At the hybrid DFT (HSE06) level, rhombohedral Na2MoBr6 (space group No. 148) ([11-20] axis strained uniaxially by -1.5%) shows a maximum local spin moment of 1.661 μB. According to DFT (r2SCAN), Cr2MoVN4 (space group P3m1) (+2.4% biaxial strain in the (0001) plane) has a strain component in the direction normal to (0001) of -1.079 %.